DFT results

Q: What does HSE06 on r²SCAN geometries give for an O atom (bonded to 1 In and 2 Ga at 1.82 to 2.10 Å) in low-density a-InGaZnO4 model with ρ = 5.53 g·cm⁻³ (defect-free, quenched sample 8) (remark: such values missed their lab check; a learned potential made the glass)?
A: The ¹⁷O quadrupolar coupling constant C_Q is 5.77 MHz.